Calculated properties

When Sr3SnTi2O9 in Cmmm is calculated with PBEsol (remark: doubtful), the CBM effective mass is 1.46 m_0.
We ran MACE-MPA-0 (machine-learned potential) on PbBi2ZrO6 in No. 155 and found that its lowest zone-centre optic mode frequency (negative when imaginary) is -253.9 cm⁻¹.